Formula & Case & Method & Remark & Log10 of the uptake rate on TiN(100) over that on Si3N4 (150 °C) & Log10 of the uptake rate on TiN(100) over that on Si3N4 (250 °C) & Log10 of the uptake rate on TiN(100) over that on Si3N4 (350 °C) \\
\hline
bare TiN(100) versus amorphous Si3N4 with 4.3 NH2 and 4.3 NH per nm² & initial uptake of bis(ethylcyclopentadienyl)ruthenium after the inhibitor pyridine (100 Pa; a full layer wherever it stays), precursor at 10 Pa & transition-state theory on rev-vdW-DF2//r2SCAN+rVV10 (no better than guessing on published processes) & this method missed its lab check on sticking probabilities; first steps on ideal surfaces, not a film's selectivity; one patch of a glass that a learned potential made; the slab has a lower form; this approach missed its lab check on selectivity; uptake on Si3N4 is rough; uptake on TiN(100) may be too low & -75.4 & -60.9 & -51.0 \\